Computed values

- Bi2CuO4 (P4/ncc), Zn substituting for Bi, 1 in 8: DFT-r2SCAN (remark: not the ground state) net spin magnetisation per cell 3 μ_B, largest atomic spin magnetic moment 0.623 μ_B
- L11 PdAg (R-3m), In substituting for Pd, 1 in 16: DFT (LDA) (remark: doubtful: it includes the strain energy of another functional's geometry) energy of substitution -1.13 eV
- Sr4RhAg2 (C2/m), (110) surface, 8.8 Å film: SOGGA work function Φ 2.44 eV
- cubic strontium palladium silicide (SrPdSi) (P2_13), (001) facet, slab thickness = 13.0 Å: r2SCAN+rVV10 work function Φ 3.30 eV
- rhombohedral ordered Hg0.6Zn0.4Te(11-20) surface (R3m), slab thickness = 4.5 Å: DFT-PBEsol surface energy γ 0.17 J/m²
- MgIn2Se4 (P-42m), neutral O interstitial, 28-atom cell: DFT-r2SCAN maximum host-atom displacement 0.537 angstrom
- Ti2NbAl5 (I4/mmm): DFT-r2SCAN a 3.933 angstrom, unit-cell edge length c 16.41 angstrom, ρ_calc 4.232 g/cm³, average nearest-neighbor distance ⟨dNN⟩ 2.759 angstrom, minimum interatomic distance 2.751 angstrom
- trigonal Ni-Au-In-Bi compound Ni3AuInBi (P3m1): SevenNet-0 (machine-learned potential) lowest zone-center optical phonon frequency (negative if imaginary) 35.47 cm-1
- orthorhombic Sr-In compound SrIn5 (Cmmm): DFT-HSE06 mean density of states in a window of roughly ±0.2 eV centred on EF 0.336 states/eV per atom
- tetragonal ordered HgS0.4Te0.6 (I-4m2): DFT-r2SCAN a 4.488 angstrom, unit-cell edge length c 31.30 angstrom, ρ_calc 7.638 g/cm³, average nearest-neighbor distance ⟨dNN⟩ 2.700 angstrom, minimum interatomic distance 2.621 angstrom
- La3IrPt (C2/m), (001) surface, 9.4 Å film: MACE-MPA-0 (machine-learned potential) surface energy γ 0.35 J/m²
- rhombohedral tantalum carbide (Ta3C2) (R-3c), (10-11) facet, slab thickness = 4.5 Å: MS-B86bl work function Φ 3.56 eV
- Ag9Zn2Ga (P4/mmm), In substituting for Zn, 1 in 4: DFT-HSE06 mean density of states in a window of roughly ±0.4 eV centred on EF 0.256 states/eV per atom
- tetragonal GeLa2MoO8 (I-4), V_Mo^{×}, 48-site supercell, all Δμ = 0 relative to the elemental phases: r2SCAN+rVV10 defect formation energy 17.43 eV
- hexagonal Sr-Mg-Al compound SrMgAl4(10-10) surface (P6/mmm), slab thickness = 4.0 Å: optB88-vdW (remark: doubtful) mean density of states in a window of roughly ±0.2 eV centred on EF 0.471 states/eV per atom
- rhombohedral lithium iridium fluoride (LiIrF6) (R-3), Mg_Li, 1/4 substitution: DFT-r2SCAN net spin magnetisation per cell 7 μ_B, largest atomic spin magnetic moment 1.038 μ_B
- hexagonal CCdFKO3 (P-6c2), Cl_O, 1/18 substitution: DFT-PBEsol energy of substitution 4.12 eV
- orthorhombic BGaNP (Pmc2_1), V_N^{×}, 32-site supercell, all Δμ = 0 relative to the elemental phases: PET-OMat-S (machine-learned potential) defect formation energy 2.63 eV
- orthorhombic Pd-Au-In compound Pd6Au5In (Immm): r2SCAN+SOC (remark: doubtful: it includes the strain energy of another functional's geometry) formation energy -0.25 eV/atom
- cubic Ti-Pt-Al compound Ti6Pt7Al16 (Fm-3m): PET-OMat-S (machine-learned potential) formation energy -0.82 eV/atom
- tetragonal Ag-Sn compound AgSn2 (I4/mmm), Ga_Sn, 1/18 substitution: DFT-r2SCAN a 3.159 angstrom, unit-cell edge length c 14.14 angstrom, average nearest-neighbor distance at the 12-coordinate dopant site 3.265 angstrom, lattice volume change on a per-atom basis -1.560 %
- monoclinic Bi2Ge2O7 (C2/m): DFT-HSE06 theoretical band gap Eg 3.18 eV
- monoclinic CaGe2MnO7 (C2): DFT-r2SCAN largest atomic spin magnetic moment 2.617 μ_B
- monoclinic Ba-Mg compound Ba5Mg(100) surface (C2/m), slab thickness = 20.5 Å: DFT-PBEsol mean density of states in a window of roughly ±0.2 eV centred on EF 1.562 states/eV per atom